DFT results

At the HSE06-D3(BJ)//r2SCAN+rVV10 level, a neutral Ge atom on Si's site in clean 2×1 Si(001) with all top-layer sites occupied by antimony (in-plane supercell area 2.36 nm²) (remark: r2SCAN+rVV10 missed its lab check) shows a segregation energy from the ninth atomic layer to the second atomic layer (negative if favourable) of -0.05 eV, a segregation energy from the ninth atomic layer to the third atomic layer (between the dimer rows) (negative if favourable) of -0.03 eV, a segregation energy from the ninth atomic layer to the fourth atomic layer (between the dimer rows) (negative if favourable) of -0.04 eV, a segregation energy from the ninth atomic layer to the fourth atomic layer (under a dimer row) (negative if favourable) of 0.03 eV and a segregation energy from the ninth atomic layer to the sixth atomic layer (negative if favourable) of 0.00 eV.
According to HSE06 ΔSCF on r2SCAN geometries, Cl incorporated on the C sublattice adjacent to a F interstitial defect in 4H-carborundum (4H polytype, charge +2, on the C site with 4 Si at 1.89 Å, atom: Cl with 4 Si at 2.13 to 2.51 Å and 1 F at 2.25 Å, part of the defect) (remark: such values missed their lab check, which had only other elements) has a core-level Cl 2p binding-energy shift (relative to Cl on C's site at charge +3) of -1.18 eV.
According to LAK on r2SCAN geometries, an O atom (neighbours Zn at 1.96 Å (which has 4 O), Zn at 2.10 Å (5 O), In at 2.12 Å (4 O), In at 2.22 Å (6 O); 3.19 Å from the defect) at an O vacancy (charge +1; the missing O was bonded to 3 In and 1 Zn; nearest metals In at 2.0 Å, In at 2.3 Å, Zn at 2.4 Å, In at 2.4 Å and Zn at 3.2 Å) in amorphous In-Ga-Zn-O (In:Ga:Zn = 4:1:1) (remark: not checked against measurements; a learned potential made the glass; it may ionize in a larger cell; this form is never the stable one in HSE06) has an isotropic ¹⁷O hyperfine coupling of -41.4 MHz, a principal ¹⁷O hyperfine value (smallest in size) of -33.4 MHz, a principal ¹⁷O hyperfine value (middle in size) of -33.7 MHz and a principal ¹⁷O hyperfine value (largest in size) of -57.0 MHz.
According to r2SCAN with HSE06 band edges, Mo incorporated on the Hf sublattice in monoclinic hafnium(IV) oxide (dopant-favourable growth limit, (Δμ_Mo, Δμ_Hf) = (0, -5.07) eV with respect to the elements) (remark: not checked against measurements) has a formation energy with Fermi level at valence band top (charge -4) of 21.18 eV and a formation energy with Fermi level in mid gap of 0.74 eV.
According to r2SCAN+rVV10//rev-vdW-DF2, SiN(CH₃)₂_ads + H_ads -> HN(CH₃)₂_ads + Si_ads on t-WSi₂(112) (Si-terminated) (remark: the same calculation in rev-vdW-DF2 missed its lab check; the saddle is only one stage's, and another may be higher; DFT didn't follow the whole path) has an activation barrier from the separately adsorbed reactants of 1.19 eV.
At the ωB97M-V//ωB97X-D3(BJ) level, gaseous SnCl3Br (name: bromotrichlorotin) shows a change in the cation's energy on relaxing from the neutral's geometry of -0.66 eV and a change in the anion's energy on relaxing from the neutral's geometry of -1.13 eV.
At the B2GP-PLYP-D3(BJ)//ωB97X-D3(BJ) level, the gas-phase dissociation MeOH → CH3 + OH (parent molecule: methanol) (remark: not checked against measurements) shows a bond dissociation energy at 0 K of 3.79 eV.
According to r2SCAN-D4//ωB97X-D3(BJ), the gas-phase DEA channel WF(OH) + e⁻ → WF + OH⁻ (remark: not checked against measurements; a ground state's spin is unsure) has a thermochemical threshold energy at 0 K of 3.34 eV.
At the HSE06 hybrid DFT level, an O vacancy near the interface of amorphous HfO2 on amorphous InGa3Zn2O8 (6.3 Å into the amorphous InGa3Zn2O8 from interface 1, at a site bonded to 2 Ga + 1 In, Fermi level at the VBM of amorphous InGa3Zn2O8, against O2 molecules) (remark: one site in one model; a nearby site is lower; a lower state of another sort isn't counted; a lower structure may be missing; not checked against measurements) shows a formation energy (charge +2) of -0.48 eV.
At the HSE06 on r2SCAN geometries level, a Zn atom (bonded to 4 O; 3.62 Å from the defect) at interstitial H (charge +1; as a hydroxyl; nearest metals Ga at 2.4 Å, Zn at 2.6 Å, In at 2.6 Å, Ga at 3.1 Å and Ga at 3.5 Å) in amorphous In-Ga-Zn-O (In:Ga:Zn = 1:1:4) (remark: such values missed their lab check; a learned potential made the glass) shows a quadrupole coupling C_Q of ⁶⁷Zn of 21.7 MHz.
At the ωB97M-V without VV10//ωB97X-D3(BJ) level, gaseous ReBr3 (name: rhenium tribromide) shows a dipole moment of 0.74 D.
According to rev-vdW-DF2, the Br_Al defect 2.2 Å beneath the Al/Ir-terminated (110) surface of IrAl has a height of Br above the clean surface's top atoms of -1.91 Å, a displacement of Br from the lattice site of 0.33 Å, a distance from Br to the nearest Ir of 2.41 Å, a Bader charge of Br of -0.02 e and a largest displacement of a host atom of 0.18 Å.
According to r2SCAN meta-GGA, a Ga atom (neighbours O at 1.83, 1.84 and 1.86 Å; H at 1.65 Å; nearest metal In at 3.06 Å; 1.65 Å from the defect) at an O vacancy holding two H (charge +1; as two H on metals; the missing O was bonded to 2 In, 1 Ga and 1 Zn; nearest metals Ga at 1.7 Å, Zn at 2.0 Å, In at 2.6 Å, In at 2.9 Å and Ga at 3.1 Å) in InGaZnO₄ in a low-density amorphous state at 5.53 g/cm³ (remark: a learned potential made the glass; the structure isn't a minimum in HSE06; this method's Ga and In couplings were 30 to 70% too small in two measured radicals; the isotropic part lacks core polarization; this form is never the stable one in HSE06) has an isotropic ⁶⁹Ga hyperfine coupling of 48.3 MHz, a principal ⁶⁹Ga hyperfine value (smallest in size) of 44.7 MHz, a principal ⁶⁹Ga hyperfine value (middle in size) of 45.8 MHz and a principal ⁶⁹Ga hyperfine value (largest in size) of 54.4 MHz.
At the r2SCAN+rVV10 level, the reaction Si-F + HCl → Si-Cl + HF of one molecule with one Si-F bond in fluorine-doped silicate glass (SiOF) with 7 at% F (Si₃₆F₈O₆₈ supercell) (at one 1.58 Å Si–F bond selected for a low product energy, attacked Si coordinated by 1 F and 3 O, leaving F by 1 Si) (remark: the glass is a bond-switching model) shows a calculated gap of the cell at Γ (before the molecule comes) of 6.46 eV, a calculated gap of the cell at Γ (with the molecule beside it, before it reacts) of 6.07 eV, a calculated gap of the cell at Γ (at the transition state) of 6.36 eV and a calculated gap of the cell at Γ (in the product) of 6.46 eV.
At the HSE06 ΔSCF on r2SCAN+rVV10 geometries level, a surface F atom (bonded to Si, and to Hf of the adsorbate; level with the adsorbate-free surface's top heavy atom) beside intact adsorbed HfCl4 on (101) facet of SiO₂ in the α-cristobalite phase capped with 4.9 F per nm² (at a coverage of 0.61/nm²) (remark: its lab check passed, but had no case like this) shows a core-level F 1s binding energy (from the vacuum level of the adsorbate-free surface, calibrated to one measured line) of 693.66 eV.
At the HSE06-D3(BJ)//r2SCAN+rVV10 level, the reaction Si2H6(g) → Si2H5* + H* (dissociative adsorption; Si2H5 goes to the Ge atom and H to the Ga atom) at the two atoms of one dimer (bare Ge and bare Ga) on 2×1-reconstructed clean Ge(001) (in-plane supercell area 2.56 nm²) (remark: not checked against measurements) shows an adsorption energy before reaction (negative if bound) of -0.74 eV and a reaction energy (from the separated reactants to the product) of -1.36 eV.
At the rev-vdW-DF2//r2SCAN+rVV10 level, the reaction [C4H9O3P]H* + MoCl5 → [C4H9O3P]MoCl4* + HCl at a full inhibitor layer of butylphosphonic acid (bound by BuPO3H2 + OH* → PC4H10O3* + H2O; 5.4 per nm²), less one molecule per cell, on amorphous Al2O3 with 7.2 OH per nm² (1.11 nm² cell) (remark: not checked against measurements; a chelated product may be lower; one patch of a glass that a learned potential made; the reference layer relaxed to a lower form; the slab has a lower form) shows a reaction energy (from the separated reactants to the separated products) of -0.59 eV.
At the rev-vdW-DF2 level, the decomposition of surface-bound CF₂O to surface-bound CF₂ and oxygen adatom on Cu(111) (remark: this method missed its lab check) shows an activation barrier from the adsorbed reactant of 1.52 eV and an energy of the transition state relative to the gas-phase reactant of 1.35 eV.
According to scalar-relativistic r2SCAN, a single gas-phase pair of neutral Li and Ga atoms (lowest state found, referenced to the free atoms) (remark: not checked against measurements) has an interaction energy (1.3 Å apart) of 6.502 eV, an interaction energy (1.4 Å apart) of 4.491 eV, an interaction energy (1.5 Å apart) of 3.036 eV, an interaction energy (1.6 Å apart) of 1.981 eV, an interaction energy (1.8 Å apart) of 0.689 eV and an interaction energy (2 Å apart) of -0.142 eV.
According to r2SCAN meta-GGA, an ordered alloy with Sc substituting for 1 of 6 Al atoms in aluminium nitride (AlN) (space group P6₃mc) (B4 parent lattice, cell formula Al₅ScN₆, cell symmetry P31m, total charge 0, shear plane (10-10), shear direction [-12-10], all other stresses zero) has a volume change (at 1.4% shear strain) of 0.0 %, a volume change (at 3.5% shear strain) of 0.0 %, a volume change (at 7% shear strain) of -0.2 %, a volume change (at 10.5% shear strain) of -0.4 %, a volume change (at 14% shear strain) of -0.8 % and a volume change (at 17.5% shear strain) of -1.4 %.
According to r2SCAN+rVV10//rev-vdW-DF2, the conversion of adsorbed NH₃ and adsorbed iodine into adsorbed NH₂ and adsorbed HI on Rh(111) (remark: the same calculation in rev-vdW-DF2 missed its lab check; only an estimate, as no saddle converged; the slab's lower magnetic state isn't used) has an activation barrier from the separately adsorbed reactants of 2.78 eV.
At the transition-state theory on ωB97M(2)//PBE0-D3(BJ) level, the gas-phase reaction Mg(OiPr)2 + NH3 → Mg(NH2)(OiPr) + iPrOH (remark: not checked against measurements; the saddle lies below the separated products; the reactants first form a complex; the barrier from the reactants' complex may be much higher) shows a log10 of the rate per molecule in s⁻¹ under 100 Pa of the co-reactant (200 °C) of 2.5, a log10 of the rate per molecule in s⁻¹ under 100 Pa of the co-reactant (300 °C) of 3.7 and a log10 of the rate per molecule in s⁻¹ under 100 Pa of the co-reactant (400 °C) of 4.5.
At the r2SCAN+rVV10 level, a shorted capacitor of tetragonal (P4mm) BaTiO3 (001) between Pt(001) electrodes (17 cation planes thick, ending in TiO2, at -1% biaxial strain, fcc Pt strained to fit the film, abrupt single-domain model, planes counted from the interface that the polarization points away from) (remark: not checked against measurements) shows an out-of-plane polar cation-anion offset in cation plane 7 of 0.14 Å, an out-of-plane polar cation-anion offset in cation plane 8 of 0.12 Å, an out-of-plane polar cation-anion offset in cation plane 9 of 0.14 Å, an out-of-plane polar cation-anion offset in cation plane 10 of 0.12 Å, an out-of-plane polar cation-anion offset in cation plane 11 of 0.14 Å and an out-of-plane polar cation-anion offset in cation plane 12 of 0.12 Å.
At the r2SCAN-D4//ωB97X-D3(BJ) level, the gas-phase dissociative electron attachment e⁻ + Se(NMe2)2 → Se(NMe2)⁻ + NMe2 (remark: not checked against measurements) shows a thermochemical threshold energy at 0 K of 0.21 eV.
At the B3LYP-D4/C-PCM level, the second transition state in the aqueous cleavage of the Sn-O bond of Sn(OH)3-OZn(OH)(H2O)2 (a cluster model of an oxide of In, Ga, Zn or Sn, such as IGZO or ITO) by F⁻ (3 further explicit waters, etchant at 1 mol/L, a path on which the metal first binds the new group; at this point: Sn-O breaks) shows a Sn-O distance (bond to the leaving group) of 3.110 Å and a magnitude of the imaginary frequency of 100 cm-1.
According to r2SCAN+rVV10//rev-vdW-DF2, SiH₂Cl₂* → SiH₂Cl* + Cl* on Co-precovered Co/Si-terminated CoSi(100) (20.5 Co/nm²) (slab cell with a surface area of 1.17 nm²) (remark: the same calculation in rev-vdW-DF2 missed its lab check on clean surfaces' barriers; the energy of spin polarization is rev-vdW-DF2's; it may split as it lands; the saddle is mainly another motion than the bond's breaking; the slab's lower magnetic state isn't used; further bonds break past the saddle) has an activation barrier from the adsorbed reactant of 0.16 eV.
According to transition-state theory on r2SCAN+rVV10, the etch step (*Ge)GeF3 + HF(g) → *GeH + GeF4(g) (HF breaking the last Ge-Ge back bond; once the site has reacted with 2 HF) on (111) surface of germanium with every outermost atom terminated by a single hydrogen atom (A_cell = 1.25 nm²) (remark: this method missed its lab check on barriers; a barrierless path may exist; other bonds change too) has a log10 of the rate of crossing the barrier in s⁻¹ (from the gas at 1 Torr, per free site, 25 °C) of -22.3, a log10 of the rate of crossing the barrier in s⁻¹ (from the gas at 1 Torr, per free site, 250 °C) of -11.6, a log10 of the rate of crossing the barrier in s⁻¹ (from the gas at 1 Torr, per free site, 600 °C) of -5.8, a log10 of the rate constant of crossing the barrier in s⁻¹ (from the adsorbed state, 25 °C) of -19.3, a log10 of the rate constant of crossing the barrier in s⁻¹ (from the adsorbed state, 250 °C) of -6.0 and a log10 of the rate constant of crossing the barrier in s⁻¹ (from the adsorbed state, 600 °C) of 1.1.
According to ωB97M-V//PBE0-D3(BJ), the gas-phase reaction CH3NHCH2CH2N(CH3)CH3 → CH3N(CH3)CHCH2 + CH3NH2 (remark: not checked against measurements) has a reaction enthalpy at 298 K of 41.3 kJ/mol.
According to rev-vdW-DF2//r2SCAN+rVV10, acetone adsorbed on clean (0001) facet of Ru (in-plane cell area 1.01 nm²) (remark: this method missed its lab check on desorption) has a molecular adsorption energy (negative if bound) of -1.06 eV.
At the r2SCAN+rVV10 on r2SCAN geometries level, an additional molybdenum atom in an amorphous SiOCN matrix containing 11% hydrogen (charge state q = +3, electron chemical potential at midgap, average over the cells' most stable sites) (remark: not checked against measurements; the glass is a bond-switching model; the glass settled further in some cells) shows a solution energy (against bulk Mo) of 7.74 eV and a solution energy (against a free Mo atom) of 1.76 eV.
According to DFT (PBEsol), the twin boundary on (42-63) in WC-type MoP (remark: not checked against measurements) has a work of separation of 3.30 J/m².
At the B2GP-PLYP-D3(BJ)//ωB97X-D3(BJ) level, the gas-phase dissociation Ir(acac)2 → Ir(acac) + acac (acac: acetylacetonato) (remark: not checked against measurements) shows a bond dissociation energy at 0 K of 5.14 eV.